{"compound": "methylated a-SiO2 (SiOCH model) with 2.8 Si-CH3 and 1.4 OH per nm²", "system": "RuO4 adsorbed on a full inhibitor layer of HCOOH (bound by HCOOH + OH* → CHO2* + H2O; 1.4 per nm²), supercell area 1.45 nm², p_gas = 10 Pa", "method": "transition-state theory on optB88-vdW//r2SCAN+rVV10", "remark": "not checked against measurements; one patch of a glass that a learned potential made; the slab may have a lower form; with estimated vibrations", "log10 of the equilibrium fractional coverage by the intact molecule at 250 °C, ignoring reactions": -6.2}